First-principles data

At the r²SCAN-D4//ωB97X-D3(BJ) level, the gas-phase dissociative electron attachment e⁻ + TaCl(OEt) → Ta(OEt)⁻ + Cl (remark: not checked against measurements; a ground state's spin is unsure) shows a reaction threshold energy from thermochemistry at 0 K of 5.18 eV.
According to r²SCAN+rVV10, the etch step (*O)3SnF + HF(g) → (*O)2SnF2···*OH (HF adding across the Sn-O back bond; Sn in place of the reacting Si atom) on α-cristobalite SiO₂(101) slab terminated by 4.9 single Si–OH groups per nm² of surface (supercell cross-section 1.63 nm²) has a theoretical E_g of the thin slab before reaction, surface states included of 4.96 eV, a theoretical thin-slab energy gap at the reaction saddle point, taking surface states into account of 4.68 eV and a theoretical energy gap E_g of the thin slab with its surface states after reaction, before product desorption of 4.84 eV.
At the PBEsol ΔSCF on r²SCAN+rVV10 geometries level, a Hf atom (in C6H18HfN3O3; bonded to 3 N and O, and to 2 O of the surface) of the adsorbed product of the step O-Hf(NMe2)3* + O3 → O-Hf(NMe2)2(NMeCH2-OOOH)* (earlier: Hf(NMe2)4 binds at O-H and loses NMe2 as HNMe2) on surface-hydroxylated m-HfO₂(-111) (2.3 OH_t and 2.3 OH_br per nm²) (adsorbate coverage of 0.76 per nm²) (remark: not checked against measurements; the product may have lower forms; less sure for a transition metal in a compound) shows a Hf 4f7/2 core-level shift referenced to Hf bound to 4 N in gaseous TDMAH of 0.38 eV.
At the PBEsol on rescaled r²SCAN geometries level, C trapped at a vacancy of Si in TiSi in Pnma (C next to 7 Ti and 2 Si, including the vacancy's formation, C taken from diamond, removed Si referred to the pure element) (remark: not checked against measurements) shows a solution energy E_sol excluding zero-point energy of 2.11 eV.
According to PBEsol ΔSCF on r²SCAN+rVV10 geometries, a C atom (in C6H16NSi; bonded to H, 2 C and N; one of 2 alike) of reacted SiH3(NiPr2) (split into C6H16NSi (on Si) and H (on Si)) on bare Si(100) in the p(2×2) buckled-dimer reconstruction (adsorbate coverage of 0.85 per nm²) (remark: not checked against measurements; other products may be lower) has a core-level C 1s binding-energy shift (relative to C bonded to H, N and 2 C in gaseous SiH3(NiPr2)) of -0.19 eV.
According to LAK on r²SCAN geometries, an O atom (bonded to 1 In, 1 Ga and 1 Zn; 2.75 Å from the defect) at interstitial H (charge -1; as H on metal; nearest metals Zn at 1.7 Å, In at 1.8 Å, In at 2.8 Å, Ga at 3.3 Å and Zn at 3.5 Å) in a-InGaZnO₄ obtained at a quenching rate of 3 K ps⁻¹ (remark: such values missed their lab check; a learned potential made the glass; usually not the lowest form at this charge) has an oxygen-17 quadrupolar coupling C_Q of 5.05 MHz.
At the scalar-relativistic MP2 level, a free pair of neutral aluminum and indium atoms (most stable electronic state found, E = 0 for the dissociated atoms) (remark: not checked against measurements) shows an interaction energy at a separation of 1.8 Å of 3.621 eV, an interaction energy at a separation of 2 Å of 0.750 eV, an interaction energy at a separation of 2.2 Å of -0.586 eV and an interaction energy at a separation of 2.4 Å of -1.091 eV.
At the RPBE level, (11-26)/(11-26) symmetric tilt interface with common [1-100] axis between two grains of hcp Ru (remark: the same calculation in r2SCAN missed its lab check) shows a grain boundary energy of 1.737 J/m².
According to CCSD(T)//PBE0-D3(BJ), the gas-phase reaction [Lu(OH)3]2 → 2 Lu(OH)3 (remark: not checked against measurements) has an enthalpy change of dissociation at 298 K of 298.0 kJ mol⁻¹.
According to DFT (PBEsol), vacancy-assisted diffusion of substitutional tin on molybdenum sites in molybdenum (Mo) in Im-3m (path: the lowest for long-range travel) has a migration barrier of 1.69 eV.
According to transition-state theory on r²SCAN+rVV10, SiH4 adsorbed on bare Ge(100) in the p(2×2) buckled-dimer reconstruction (simulation cell cross-section 1.28 nm²) has an activation energy for molecular desorption from the Arrhenius equation at 250 °C of 0.28 eV, a log₁₀ of the Arrhenius prefactor for desorption of the intact molecule, in s⁻¹, at 250 °C of 14.4, a log10 of the rate coefficient for molecular desorption in s⁻¹ at 150 °C of 11.0, a log10 of the rate coefficient for molecular desorption in s⁻¹ at 250 °C of 11.7, a log10 of the rate coefficient for molecular desorption in s⁻¹ at 350 °C of 12.1 and a log10 of the rate coefficient for molecular desorption in s⁻¹ at 450 °C of 12.4.
At the r²SCAN+rVV10//rev-vdW-DF2 level, CH₃NCH₂_ad → CH₃NCH_ad + H_ad on TiSi₂(021) (C49 phase, Si termination, axes b > c > a) (remark: the same calculation in rev-vdW-DF2 missed its lab check) shows a forward barrier E_a,fwd, referenced to the adsorbed reactant of 0.67 eV and a TS energy vs. gas-phase reactant of -1.21 eV.
At the r²SCAN on r²SCAN+rVV10 geometries level, reacted ClF3 (split into Cl (on Rh) and 3 × F (on Rh)) on bare Rh(111) slab (adsorbate coverage of 1.01 per nm²) (remark: other products may be lower) shows a Φ (with adsorbate) of 5.70 eV.
At the HSE06 ΔSCF on r²SCAN+rVV10 geometries level, a Br atom (bonded to Zr of the surface; accepting 2 H bonds from O) of reacted HBr (split into Br (on Zr) and H (on O)) on hydroxyl-covered monoclinic ZrO₂(-111) with a bridging OH density of 4.5 × 10¹⁴ cm⁻² (adsorbate coverage of 0.75 per nm²) (remark: not checked against measurements; other products may be lower) shows a Br 3d5/2 XPS chemical shift referenced to the Br atom bonded to H in the free HBr molecule of -4.13 eV.
According to B2GP-PLYP-D3(BJ)//ωB97X-D3(BJ), the gas-phase ion-pair formation e⁻ + CH3CO → CMe⁺ + O⁻ + e⁻ (parent molecule: acetyl radical) (remark: not checked against measurements) has a reaction threshold energy from thermochemistry at 0 K of 14.94 eV.
According to HSE06 ΔSCF on r²SCAN geometries, amorphous In-Ga-Zn oxide (In:Ga:Zn = 3:1:2) (defect-free, quenched sample 6) (remark: such values missed their lab check; a learned potential made the glass) has a Δ(ΔBE) vs. crystalline In₂O₃ (mean O 1s BE minus mean In 3d BE) of -0.08 eV, a shift in mean XPS binding energy difference (O 1s − Ga 2p), referenced to crystalline β-phase Ga₂O₃ of -0.36 eV and a Δ(ΔBE) vs. crystalline ZnO (mean O 1s BE minus mean Zn 2p BE) of -0.35 eV.
According to rev-vdW-DF2, an ordered monolayer of the sulfonic acid C18H38O3S (R-SO3H → RSO3* + ½ H2, R = octadecyl) on bare Co(0001) (4.76 molecules per nm², 1 per cell) (remark: not checked against measurements; uncertain by about 0.2 μB) has an adsorbate-induced shift in the spin moment of the FM slab of 0.0 μB per molecule.
At the r2SCAN meta-GGA level, a Zn atom (bonded to 4 O; 3.46 Å from the defect) at an O vacancy holding two H (charge +2; as one H on metal and a hydroxyl; the missing O was bonded to 1 In and 2 Zn; nearest metals Zn at 1.9 Å, In at 2.2 Å, Zn at 2.4 Å, In at 3.1 Å and Zn at 3.6 Å) in amorphous In-Ga-Zn oxide (In:Ga:Zn = 2:1:3) (remark: such values missed their lab check; a learned potential made the glass) shows a ⁶⁷Zn NQCC (C_Q) of 17.4 MHz and an electric-field-gradient (EFG) asymmetry η of 0.79.
According to HSE06 on r²SCAN geometries (VASP), C substituting for P at the (111) coherent twin boundary in gallium(III) phosphide (GaP) in F-43m (rotational twin, charge state -1) (remark: not checked against measurements; uncertain by about 0.005 eV from the potential step across the fault) has a dopant segregation energy at the site closest to the fault plane, taken from the side of the polar fault with the lower dopant energy, negative values meaning segregation is favored of 0.033 eV and a minimum segregation energy over sites near the planar fault, for the side of the polar fault on which the defect has the lower energy, negative if bound to the fault of 0.001 eV.
At the r2SCAN meta-GGA level, a free-standing 0.63 nm thick (110) film of RhAl in Pm-3m (3 atomic layers, with 8 Cl atoms/nm² adsorbed in an ordered layer on the top face, 300 K, current along [1-10]) (remark: not checked against measurements; the adsorbed atoms are so close that they probably repel and overlap) shows a ballistic electrical conductance per unit transverse length of 3.25 G₀/nm, a G_ballistic/A of 0.399 ×10¹⁵ S/m², a ballistic conductance per unit area relative to bulk of 0.969, a conductivity relative to bulk at the same constant relaxation time of 0.507 and a ballistic conductance normalised by that of the bare film for the same transport direction of 0.614.
At the binary-encounter-Bethe (BEB) theory on Hartree-Fock orbitals with an ωB97M-V threshold level, gaseous Ge(OH)2 (name: dihydroxogermanium) (remark: not checked against measurements) shows a peak total electron-impact ionisation cross-section of 6.54 Å² and an electron energy at the peak of the ionisation cross section of 82 eV.
According to r2SCAN meta-GGA, cation-codoped polar orthorhombic Hf₀.₅Zr₀.₅O₂ containing Ga (12.5% of cation sites) and Nb (12.5% of cation sites) (stress-free, one Hf₁₂Zr₁₂Ga₄Nb₄O₆₄ SQS, monodomain, 1 = long axis, 3 = polarization direction with fluorite as the nonpolar reference) (remark: not checked against measurements; the polar phase is strongly distorted) has a stiffness tensor element c44 of 65 GPa, a stiffness tensor element c55 of 28 GPa and a stiffness tensor element c66 of 72 GPa.
According to r²SCAN+rVV10, the reaction P-O + HF → P-F + H-O of one molecule with one P-O bond in phosphosilicate glass with one P to eight Si (modelled as Si32P4O74) (at one 1.58 Å bond picked for a low transition state, with the attacked P bonded to 4 O, and the leaving O to 2 P at an angle of 132° to the bond) (remark: the glass is a bond-switching model; other bonds change too; the molecule is no longer intact at the start) has a zero-point shift in the energy of the molecular precursor state at the bond (free gas and empty glass as reference) of 0.14 eV.
At the DD-r²SCAN level, interstitial O in wurtzite GaN in P63mc (net spin 1 μB at charge +1 and 0 μB at charge 0) (remark: the same atoms are lower as another defect; such values missed their lab check) shows a luminescence band width at 0 K for capture of an electron by the defect with charge +1 of 0.34 eV.